Gd2CuO4 in Cmce, (111) surface, ending in half a plane of O over 2 Gd, from the bulk band edges | HSE06 | ionization potential 5.83 eV
TlGeS$_{2}$ in Pnma, #62, germanium vacancy (V$_\text{Ge}$), Wyckoff position 4c at (0.41, 0.25, 0.04), growth conditions giving the defect its lowest formation energy | r2SCAN+rVV10 with HSE06 band edges (remark: further charges may be stable) | formation energy with Fermi level in mid gap 0.68 eV
Ta$_{4}$GaC$_{3}$(10$\bar{1}$0) in P6$_{3}$/mmc, #194, Ga (out of Ta$_{2}$GaC$_{2}$) termination above 2 Ta (out of Ta$_{4}$C$_{2}$), 2 C (out of Ta$_{2}$GaC$_{2}$), Ta$_{2}$Ga (out of Ta$_{2}$GaC$_{2}$), Ta$_{2}$C$_{2}$ (out of Ta$_{4}$C$_{2}$), Ta$_{2}$C$_{2}$ (out of Ta$_{2}$GaC$_{2}$) and Ta$_{2}$GaC$_{2}$ | r2SCAN | work function 3.74 eV
CoBe5 in F-43m, (110) surface, ending in half a plane of Be over CoBe3 | r2SCAN | tensile surface stress averaged over directions 0.8 N/m
BeZnSi2P4 in I-4, As on Si's site, site 2d at 0 0.5 0.75 | r2SCAN with HSE06 band edges | zero phonon line (hole capture at charge 0) 1.57 eV | relaxation energy (hole capture at charge 0) 0.18 eV | mean phonon energy (hole capture at charge 0) 41 meV | lower bound on the Huang Rhys factor (hole capture at charge 0) 4.3 | classical barrier to nonradiative capture (hole capture at charge 0) 2.75 eV | emission peak if radiative (hole capture at charge 0) 1.40 eV
SiSeS in P21/c, (100) surface, ending in Se over S, from the bulk band edges | HSE06 | electron affinity 3.08 eV
Y$_{2}$Si$_{9}$B$_{36}$C(2 0 $\bar{1}$) in Cm, #8, half a layer of Y termination above Si$_{3}$B$_{3}$C and, on the other side, half a layer of Y termination above Si | r2SCAN | mean surface energy 2.32 J/m² | mean tensile surface stress averaged over directions 0.2 N/m
Li$_{3}$AlN$_{2}$ in Ia$\bar{3}$, #206, magnesium substituting for aluminum (Mg$_\text{Al}$), growth conditions giving the lowest defect formation energy | r2SCAN with HSE06 band edges (remark: further charges may be stable) | formation energy with Fermi level at valence band top (charge 0) 1.41 eV | formation energy with Fermi level at valence band top (charge -1) 2.38 eV